Calculated properties

| compound | symmetry | case | method | remark | result |
|---|---|---|---|---|---|
| Ga$_{4}$ZnIr$_{3}$ | P-4n2 | - | DFT (r2SCAN) | - | net spin moment 0.00 μB/atom |
| ZnHgCuAgBr$_{6}$ | C2 | - | r²SCAN+rVV10 | - | heat of formation -0.60 eV/atom |
| Sr3WO6 | R-3c | temperature: 300 | Boltzmann equation in r²SCAN | - | lattice thermal conductivity (κ$_{xx}$ + κ$_{yy}$ + κ$_{zz}$)/3 at 300 K (r2SCAN, BTE) 4.12 W/(m·K); minimum over directions of the lattice thermal conductivity κ$_{l}$ at 300 K from r2SCAN Boltzmann transport 3.85 W/(m·K); lattice thermal conductivity anisotropy ratio κ$_{max}$/κ$_{min}$ at 300 K (BTE, r2SCAN) 1.11; mean phonon Γ/ω at 300 K (r2SCAN BTE) 2.28 %; wave-like tunneling fraction of the lattice thermal conductivity at 300 K from the Boltzmann transport equation with r2SCAN 9.42 % |
| NaAlGeO4 | Pnma | - | hybrid DFT (HSE06) | - | net spin moment 0.00 μB/atom |
| Tl$_{2}$Hg$_{2}$ThRa | P-6m2 | - | DFT-PBEsol | - | bulk modulus 44 GPa |
| Be$_{2}$GeS$_{4}$ | I-42m | - | DFT (r2SCAN) | - | heat of formation -0.83 eV/atom |
| In$_{4}$Pd$_{3}$Mg | Im-3m | - | r²SCAN+rVV10 | - | mass density 9.24 g/cm3; energy above the convex hull of competing phases 165 meV per atom; crystal binding energy relative to isolated atoms 3.62 eV/atom; Fermi-level density of states 0.22 per eV per atom |
| Cs$_{3}$AsTe$_{3}$ (011) surface | P2$_{1}$/c | - | r²SCAN+rVV10 | - | E$_{surf}$ 0.27 J/m^2 |
| AlSbO4 | Cmmm | - | DFT (r2SCAN) | - | mass density 5.77 g/cm3; energy above the convex hull of competing phases 8 meV per atom; crystal binding energy relative to isolated atoms 5.22 eV/atom |
| In$_{5}$Ta$_{5}$O$_{4}$CN$_{2}$F$_{20}$ | P4mm | - | hybrid DFT (HSE06) | - | atomic volume 20.8 Å³ per atom |
| NF$_{3}$ (nitrogen(III) fluoride) | P2$_{1}$3 | (211) slab | r²SCAN+rVV10 | perhaps lowered by a distortion | E$_{surf}$ 0.07 J/m^2 |
| MoV$_{7}$Nb$_{3}$Ti | Cm | - | linear response in r²SCAN | - | electron-phonon coupling constant λ 0.44 |
| GaCd$_{2}$Mg$_{4}$Li | I4/mcm | - | DFT (r2SCAN) | - | heat of formation -0.13 eV/atom |
| ZnGeClF3 | P213 | - | hybrid DFT (HSE06) | - | net spin moment 0.00 μB/atom |
| TiPbSr$_{2}$O$_{6}$ | P2$_{1}$/c | - | DFT (r2SCAN) | - | mass density 6.59 g/cm3; energy above the convex hull of competing phases 33 meV per atom; crystal binding energy relative to isolated atoms 5.47 eV/atom |
| K$_{3}$Sb$_{7}$O$_{9}$S$_{3}$ | P6$_{3}$ | - | strained cells' stresses (r²SCAN) | - | longitudinal modulus C$_{L}$ as entered in AMSET 47 GPa |
| Ti$_{5}$Sc$_{3}$N$_{8}$ | R-3m | - | DFT (r2SCAN) | - | atomic volume 10.1 Å³ per atom |
| Pd$_{2}$Fe$_{3}$ | I4/mmm | - | DFT (r2SCAN) | - | atomic volume 13.3 Å³ per atom |
| Sc$_{4}$As$_{3}$Te (0001) surface | P6$_{3}$/mmc | - | DFT (r2SCAN) | - | electron work function 4.50 eV |
| WTaNaKO$_{6}$ | P4bm | - | DFT (r2SCAN) | - | modulus of rigidity 121 GPa; modulus of elasticity 301 GPa |
| Al$_{3}$CuSb$_{2}$Te$_{2}$ | P-4m2 | - | DFT (r2SCAN) | - | heat of formation -0.34 eV/atom |
| NbS$_{3}$Cl | P2/m | spin-restricted | r²SCAN+rVV10 | - | heat of formation -0.98 eV/atom |
| Ta5Nb2 | P6/mmm | - | DFT (r2SCAN) | - | modulus of rigidity 40 GPa; modulus of elasticity 112 GPa |
| rock-salt strontium telluride | Fm-3m | wavelength: 589 | HSE06 with independent particles | - | linear absorption coefficient at a wavelength of 589 nm from HSE06 hybrid-functional bands 0 per μm; electronic contribution to the relative permittivity from HSE06 bands at the independent-particle level 5.27 |